First-principles data

N dangling bond (backed by two Si) with O in place of the N near the interface of Si3N4 on Si(001), 0.6 Å from interface 2 on the amorphous Si₃N₄ side by HISS (remark: one site in one model; shallow levels aren't counted) → equilibrium charge state for any Fermi level position in the Si gap 0.00 e
isolated Cu atom dissolved in compacted a-SiO₂, net charge +1, mean of the cells by DFT (r2SCAN) (remark: not checked against measurements; the glass is a bond-switching model) → effective migration barrier over 10 Å, measured from the lowest site 0.68 eV
gaseous HfCl(NMe2), name: chloro(dimethylamido)hafnium by PBE0-D3(BJ)//ωB97X-D3(BJ) (remark: not checked against measurements) → negative-ion vertical detachment energy 0.81 eV
CH2CH adsorbed on Si-terminated ZrSi2(021) (axes c < a < b) by optB88-vdW//rev-vdW-DF2 (remark: the same calculation in rev-vdW-DF2 missed its lab check) → formation energy referenced to gas-phase CH₄ and H₂ 1.32 eV
lone Li atom on a free-standing 1H-MoS₂ sheet, one layer thick, with Re substituting for one Mo by r²SCAN+rVV10 (remark: not checked against measurements) → out-of-plane migration barrier through the layer from the landing site 3.28 eV
gaseous SbH3, name: antimony trihydride by ωB97M-V without VV10//ωB97X-D3(BJ) → permanent dipole moment (PDM) 0.29 D
gas-phase reaction AlH2(NEt2) → AlH3 + EtN=CHMe by r²SCAN-D4//PBE0-D3(BJ) (remark: not checked against measurements; the saddle lies below the separated products) → Δ‡H at 298 K (one step) 117.6 kJ mol⁻¹
the gas-phase reaction YCp2H → YCp2 + H by a collision-limit estimate on ωB97M(2)//PBE0-D3(BJ) (remark: not checked against measurements) → log10(k∞,max/s⁻¹) at 200 °C -17.7, log10(k∞,max/s⁻¹) at 300 °C -11.8, log10(k∞,max/s⁻¹) at 400 °C -7.6